v2-sregTM gives HfZrTaS6 (Cm) a density of states N(E) averaged over approximately EF ± 0.2 eV of 0.335 states/eV per atom.
r2SCAN predicts that Cd3BaO4 (Cmmm) has a density of states N(E) averaged over approximately EF ± 0.2 eV of 0.075 states/eV per atom.
AM05+SOC gives Sn2AlFe3 (P6/mmm) a density of states N(E) averaged over approximately EF ± 0.2 eV of 0.570 states/eV per atom, a largest atomic spin magnetic moment of 1.725 Bohr magnetons and a magnitude of the largest atomic orbital magnetic moment of 0.067 Bohr magnetons.
r²SCAN+rVV10 gives MAX-phase GaMo2C a density of states N(E) averaged over approximately EF ± 0.2 eV of 0.536 states/eV per atom.
PBEsol predicts that hexagonal NiMnSi (at 6 GPa) has a density of states N(E) averaged over approximately EF ± 0.2 eV of 0.656 states/eV per atom, a spin polarisation near the Fermi level of -13.60 %, a largest atomic spin magnetic moment of 2.146 Bohr magnetons, a magnetocrystalline anisotropy energy E_MCA (positive favors an easy axis) of 0.006 meV per atom, a uniaxial magnetocrystalline anisotropy constant Ku (positive for easy axis) of 0.092 MJ/m³ and a mL (most magnetic element) of 0.013 Bohr magnetons.
PBEsol gives Fe5Si (P-62m) (+0.5% biaxial strain in the (0001) plane) a density of states N(E) averaged over approximately EF ± 0.2 eV of 1.147 states/eV per atom, a spin polarisation near the Fermi level of 15.07 %, a largest atomic spin magnetic moment of 0.968 Bohr magnetons, a magnetocrystalline anisotropy energy E_MCA (positive favors an easy axis) of -0.007 meV per atom, a uniaxial magnetocrystalline anisotropy constant Ku (positive for easy axis) of -0.110 MJ/m³ and a mL (most magnetic element) of 0.024 Bohr magnetons.
r²SCAN-L gives MoNiMn2O6 (R3) (remark: doubtful) a density of states N(E) averaged over approximately EF ± 0.2 eV of 0.501 states/eV per atom, a spin polarisation near the Fermi level of -68.24 % and a largest atomic spin magnetic moment of 4.164 Bohr magnetons.
HSE06 predicts that V3HfC3Si (R3m) (on the lattice of HfTa3C3Si) has a density of states N(E) averaged over approximately EF ± 0.2 eV of 0.517 states/eV per atom.
SOGGA11 gives Np (P4/nmm) (+1.2% biaxial strain in the (001) plane) a density of states N(E) averaged over approximately EF ± 0.2 eV of 2.110 states/eV per atom, a Fermi-surface average of vF of 2.112 10⁵ m/s, a strain energy per atom of 8.881 meV per atom and an avg. in-plane stress (+ = tension) of 6.187 GPa.
PBEsol predicts that SnInHf4 (Cmmm) has a density of states N(E) averaged over approximately EF ± 0.2 eV of 0.501 states/eV per atom.
MGGAC gives AuCu3Rh2La4 (Cm) a density of states N(E) averaged over approximately EF ± 0.2 eV of 0.609 states/eV per atom.
LDA predicts that Sn2AgSb (R-3m) (-1% biaxial strain in the (0001) plane) has a density of states N(E) averaged over approximately EF ± 0.2 eV of 0.417 states/eV per atom, a Fermi-surface average of vF of 9.712 10⁵ m/s, a strain energy per atom of 0.729 meV per atom and an avg. in-plane stress (+ = tension) of -0.393 GPa.
LDA (VWN) predicts that AuRhCr (P4/nmm) (remark: not the ground state; doubtful) has a density of states N(E) averaged over approximately EF ± 0.2 eV of 1.077 states/eV per atom.
LDA predicts that UPt2In (Fm-3m) (remark: not the ground state) has a density of states N(E) averaged over approximately EF ± 0.2 eV of 1.620 states/eV per atom, a Fermi-surface average of vF of 2.294 10⁵ m/s, a spin polarisation near the Fermi level of 38.42 % and a largest atomic spin magnetic moment of 1.236 Bohr magnetons.
HSE06+D3(BJ) gives 6R-TaSe2 (-1% biaxial strain in the (0001) plane) a density of states N(E) averaged over approximately EF ± 0.2 eV of 0.480 states/eV per atom.
vdW-DF gives NbHfCa2Se6 (P4/mmm) (on the lattice of Sr2HfNbSe6) a density of states N(E) averaged over approximately EF ± 0.2 eV of 0.345 states/eV per atom.